formula; space group; functional; ΔHf [eV/atom]
CuSi₂O₅; P2/m, no. 10; r2SCAN+U+rVV10; -2.5